uncovered TiN(100) surface, reaction SiH2Cl2 → SiH2Cl* + Cl* (dissociative adsorption), periodic surface cell, 1.16 nm² / rev-vdW-DF2//r²SCAN+rVV10 (remark: not checked against measurements; its electronic state is in doubt) / ΔE_rxn from the separated reactants to the product: -1.37 eV / reaction energy ΔE, separated reactants → product, at the most favorable site found: -1.61 eV